DFT results

hydroxylated (101) face of α-cristobalite SiO2 with 4.9 OH nm⁻² present as single silanols, band of the Hf-Cl stretch of Cl bonded to Hf (the higher in wavenumber of 2 such; one mode per cell) at the reacting site after the step Si-O-H* + HfCl4 → Si-O-HfCl3* + HCl (earlier: SiCl4 binds at O-H and loses Cl as HCl, then H2O replaces the grafted group's Cl with OH, releasing HCl (three times)), 1.6 nm² cell
functional: r²SCAN+rVV10
remark: such values missed their lab check in r2SCAN+rVV10; the product may have lower forms; less sure, as it couples to atoms that were held
harmonic wavenumber: 376 cm-1
harmonic wavenumber with D in place of H: 376 cm-1